DFT results

BiSb₃SeTe₅ (Cm), two-dimensional (2D) nanosheet, 1 layer by LDA (remark: doubtful) -> electron affinity 4.5 eV
ordered Ge₂PBr₀.₅Cl₀.₅, two-dimensional (2D) nanosheet by PBE (remark: doubtful) -> electron affinity 4.2 eV